Calculations on Cd2PbSiBi4 (#121) with PET-OMat-S (machine-learned potential) yield an elastic stiffness constant C44 of 16.63 GPa, a Poisson's ratio (Hill) of 0.357, a polycrystalline longitudinal elastic wave velocity v_l of 2.540 km/s, a transverse elastic wave velocity in the polycrystal of 1.198 km/s and an elastic Debye temperature θ_D of 119.1 K.

With GW (G0W0 from r2SCAN), we obtain for C2INO (#2) a calculated bandgap energy of 4.67 eV.

Calculations on SnGe5 (Cm) (at 1 GPa) with LDA yield an atomic volume of 23.2 Å^3/atom.

With GAM, we obtain for Zn2Cu4SiGeSe6Te2 (#6) (+3.6% shear strain between [010] and [100]) a strain-induced change in total energy of 2.648 meV atom⁻¹ and a shear stress component of 0.950 GPa.

Calculations on Ga2Al2InN3As2 (#8) with PBEsol yield a D(E) averaged from about 0.2 eV below to about 0.2 eV above E_F of 0.053 states/eV per atom.

Calculations on CrNi6Si (P4/mmm) with MACE-MPA-0 (machine-learned potential) yield an atomic volume of 11.0 Å^3/atom.

Calculations on ScLuC3N6 (#8) with mBJ yield a calculated smallest valence-to-conduction band gap at the same k-point of 3.242 eV.

Calculations on In4PAsBiSb (#6) with PET-MAD-S 1.6 (machine-learned potential) yield a lowest optical phonon frequency at Γ (imaginary shown as negative) of 25.61 cm-1.